| crystal | space group | functional | remark | directional harmonic mean hole mass ⟨1/mh*⟩⁻¹ [m_e] |
|---|---|---|---|---|
| tetragonal magnesium cadmium oxide (Mg₃CdO₄) | P4/nmm | SOGGA | - | 0.635 |
| CsNaSeF6 | P312 | r2SCAN | doubtful | 5.330 |
| rhombohedral BiCdSbTe | R3m | r2SCAN | - | 0.207 |
| cubic lithium beryllium phosphide (LiBeP) | F-43m | r²SCAN+D3(BJ) | - | 0.271 |